Simulation summary

## H atom elimination from InH2Cl upon gas-phase electron capture to leave the InHCl⁻ anion
B2GP-PLYP-D3(BJ)//ωB97X-D3(BJ) results
remark: not checked against measurements
thermodynamic threshold energy at 0 K: 0.65 eV

## anatase (TiO2), point defect Ru_i, using elemental reference phases for the atomic chemical potentials
HSE06 results
remark: a lower state may be missing; an unsure finite-size correction; the guest may have taken a host atom's site; a hybrid suits this metal reservoir poorly; not checked against measurements
defect formation energy of the +6 charge state for EF at the valence band edge: -11.21 eV

## *TaF5 + *AlCl3 → *AlCl3F + *TaF4 on Al-terminated Al3Ta(110)
harmonic transition-state theory on optB88-vdW//rev-vdW-DF2 results
remark: the same calculation in rev-vdW-DF2 missed its lab check on barriers
log10 of the forward rate constant in site⁻¹ s⁻¹ at 200 °C and unit coverages: 9.5
log10 of the forward rate constant in site⁻¹ s⁻¹ at 300 °C and unit coverages: 10.0
log10 of the forward rate constant in site⁻¹ s⁻¹ at 400 °C and unit coverages: 10.4
log10 of the reverse rate coefficient in s⁻¹ per surface site at 300 °C, for unit coverages of the reacting species: 7.6

## gaseous ZrF2(OH)⁻, singlet, anion of: difluoro(hydroxo)zirconium
ωB97X-D3(BJ) results
Hirshfeld charge on Zr: 0.05 e
Hirshfeld net atomic charge on each fluorine: -0.35 e
OH group charge (Hirshfeld): -0.35 e

## coincidence interface of Si-terminated NiSi2(111) with O-terminated α-quartz SiO2(0001), surface cell ratio 7:4, misorientation 19.1°, ε1 = 2.4% and ε2 = 2.4% in SiO2
r2SCAN+rVV10 results
remark: not checked against measurements; an idealized interface; a lower structure may exist; the partner has distorted; the bare oxygen-rich face may have a lower form
work of cleavage in NiSi2, interfacial layer retained at the interface: 3.10 J/m^2

## cubic Sc2O3 in Ia-3, (V_O + C_O) complex, ground-state configuration along the migration path
HSE06 results
remark: a rival form or path lies close; not checked against measurements
relaxation volume ΔV_rel of the 0 charge state: -0.4 Å³

## orthorhombic TiSi2 in Fddd, migration of the Li interstitial, lattice parameters a < b < c
optB86b-vdW on r2SCAN geometries results
remark: not checked against measurements
Em along [110]: 0.42 eV
migration barrier in all three dimensions: 0.62 eV
E_sol of Li at the highest saddle point (μ_Li = E_bulk): 2.76 eV

## a shorted capacitor of wurtzite GaN (0001) between Ag(111) electrodes, 8 cation planes thick, fcc Ag strained to fit the film, abrupt single-domain model, at the interface that the polarization points toward
r2SCAN+rVV10 results
remark: not checked against measurements
out-of-plane separation Δz between the film's outermost cations and the electrode's terminating plane: 2.41 Å
out-of-plane buckling of the electrode's atomic layer adjacent to the film: 0.15 Å
Q_Bader/A of the electrode's nearer half: -1.69 e/nm²
⟨q_Bader⟩ of the film's outermost N atoms: -1.57 e
Δz_max of the film's N beyond its outermost cations: -0.67 Å

## the reaction N2H4* + O* → NH2NH* + OH* on Ru(10-11)
r2SCAN+rVV10//rev-vdW-DF2 results
remark: the same calculation in rev-vdW-DF2 missed its lab check; the barrier may be too low, as DFT didn't follow the whole path
activation energy Ea (reference: reactants adsorbed separately): 0.58 eV

## amorphous 4:2:3 indium-gallium-zinc oxide, O atom (neighbours Zn at 1.80 Å (which has 3 O), In at 2.07 Å (6 O), In at 2.14 Å (6 O)), melt-quench model no. 1, without defects, 1 eV smearing, energy calibration from the experimental ZnO peak position
r2SCAN with a full core hole results
remark: not checked against measurements; a learned potential made the glass
O K-edge absorption intensity at the top of peak 1 of 3 (as a cross section): 1.26 Mb
O K-edge XAS intensity at the top of peak 2 of 3 (as a cross section): 0.55 Mb
photoabsorption cross-section σ at the 3rd of 3 O K-edge peaks: 0.58 Mb

## non-crystalline In2O3, O atom (bonded to 5 In; to 4 In without the defect; 3.71 Å from the defect) at an O vacancy holding one H (charge +1; as H on metal; the missing O was bonded to 4 In; nearest metals In at 2.0 Å, In at 2.5 Å, In at 2.6 Å, In at 3.0 Å and In at 3.7 Å)
r²SCAN results
remark: such values missed their lab check; a learned potential made the glass; the sign means little, as η is near 1
¹⁷O quadrupole coupling constant (C_Q): 1.86 MHz
quadrupolar asymmetry parameter ηQ: 0.98

## Cl atom loss from gas-phase ScHCl2⁻ to give ScHCl⁻
ωB97M-V//ωB97X-D3(BJ) results
remark: not checked against measurements; spin-contaminated
ΔE_diss(0 K): 5.74 eV

## CH2C(CH2)NH2 adsorbed on Cu(111)
rev-vdW-DF2 results
total net Bader charge summed over the adsorbate atoms: -0.18 e
change in work function due to adsorption of one adsorbate per 0.9 nm²: -1.10 eV
maximum harmonic vibrational wavenumber of the adsorbate: 3483 cm^-1

## technetium–bismuth neutral-atom pair in isolation, zero of energy at infinitely separated atoms, lowest electronic state obtained
scalar-relativistic r2SCAN results
remark: not checked against measurements; r2SCAN's free Tc atom has a configuration that isn't the lowest in CCSD(T); lacks spin-orbit coupling, which matters here
interaction energy at a separation of 2 Å: 2.297 eV
interaction energy at a separation of 2.2 Å: -0.754 eV
interaction energy at a separation of 2.4 Å: -1.867 eV

## cubic Au in Fm-3m, point defect Ar_Au
r2SCAN + defect scattering theory results
dilute-limit defect resistivity per at.%: 5.08 μΩ cm per at.%

## substitutional W on the B site (W_B) in freestanding monolayer h-BN
rev-vdW-DF2 results
remark: depends on the cell's size; not checked against measurements
neutral formation energy E_form (μ_W from bcc W, μ_B from α-B): 7.97 eV